Calculated properties

r2SCAN+rVV10 with HSE06 band edges gives a F-for-Te substitution in cubic Cd7 Hg1 Te8 in F-43m, #216 (crystallographic site 16e at (0.87, 0.87, 0.87), synthesis conditions most favoring the defect) a defect formation energy with EF halfway between the VBM and CBM of 1.43 eV. r2SCAN+rVV10 with HSE06 band edges gives a Sn-for-In substitution in rhombohedral Cd1 In4 P4 Se1 in R3m, #160 (Wyckoff 3a (0, 0, 0.8), at the chemical potential limit that most favors the defect) a defect formation energy with EF halfway between the VBM and CBM of -0.16 eV. r2SCAN with HSE06 band edges gives La on Sr's site in SrCa3O4 in Pm-3m (in the growth that favours it most) a defect formation energy with EF halfway between the VBM and CBM of -1.62 eV. r2SCAN+rVV10 with HSE06 band edges predicts that the F vacancy in monoclinic F8 Ge3 in P2_1/c, #14 (crystallographic site 4e at (0.33, 0.19, 0.04), synthesis conditions most favoring the defect) has a defect formation energy with EF halfway between the VBM and CBM of 0.85 eV. r2SCAN+rVV10 with HSE06 band edges gives the Cu vacancy in orthorhombic C13H11ClCuN3 in Cmc2_1, #36 (chemical potential limit: equilibrium with host decomposition phases) (remark: further charges may be stable) a defect formation energy with EF halfway between the VBM and CBM of 0.67 eV. r2SCAN with HSE06 band edges gives a Mo-for-Li substitution in LiNbO3-type LiTaO3 (at the chemical potential limit most favorable to the defect) (remark: further charges may be stable) a defect formation energy with EF halfway between the VBM and CBM of -1.39 eV. r2SCAN with HSE06 band edges gives interstitial O in K3NaTh2O6 in C2/c (in the growth that favours it most) (remark: further charges may be stable) a defect formation energy with EF halfway between the VBM and CBM of 1.28 eV. r2SCAN with HSE06 band edges gives the Co vacancy in cubic Co1 P3 in Im-3, #204 (at the chemical potential limit most favorable to the defect) (remark: further charges may be stable) a defect formation energy with EF halfway between the VBM and CBM of 2.37 eV. r2SCAN with HSE06 band edges predicts that a N-for-S substitution in orthorhombic Bi4 Cu4 S9 in Pnma, #62 (4c position, (x, y, z) = (0.19, 0.25, 0.25), growth chemical potentials minimizing the defect's E_form) has a defect formation energy with EF halfway between the VBM and CBM of 2.69 eV. r2SCAN+rVV10 with HSE06 band edges predicts that an O-for-Br substitution in orthorhombic Br1 I1 Pb1 in Pnma, #62 (at the chemical potential limit most favorable to the defect) has a defect formation energy with EF halfway between the VBM and CBM of 0.85 eV. r2SCAN+rVV10 with HSE06 band edges predicts that a P-for-Si substitution in tetragonal Ag1 Cu1 Si1 Te4 Zn1 in I-4, #82 (at the chemical potential limit most favorable to the defect) has a defect formation energy with EF halfway between the VBM and CBM of 1.44 eV. r2SCAN+rVV10 with HSE06 band edges gives a F-for-Te substitution in orthorhombic Cd1 Mg1 Te2 in Pmc2_1, #26 (Wyckoff 2a (0, 0.16, 0.63), at the chemical potential limit that most favors the defect) a defect formation energy with EF halfway between the VBM and CBM of 1.65 eV. r2SCAN with HSE06 band edges predicts that a F-for-S substitution in monoclinic Al1 Cu2 Ga1 S2 Se2 in C2, #5 (at the chemical potential limit most favorable to the defect) has a defect formation energy with EF halfway between the VBM and CBM of 2.10 eV. r2SCAN+rVV10 with HSE06 band edges gives a Li-for-Zn substitution in orthorhombic Cd2 Se1 Te2 Zn1 in Cmc2_1, #36 (at the chemical potential limit most favorable to the defect) a defect formation energy with EF halfway between the VBM and CBM of 0.07 eV. r2SCAN with HSE06 band edges predicts that a Li self-interstitial in orthorhombic Ge1 Li4 O4 in Cmcm, #63 (at the chemical potential limit most favorable to the defect) has a defect formation energy with EF halfway between the VBM and CBM of 0.55 eV. r2SCAN with HSE06 band edges gives N on S's site in CuBS2 in I-42d (in the growth that favours it most) (remark: further charges may be stable) a defect formation energy with EF halfway between the VBM and CBM of 2.03 eV.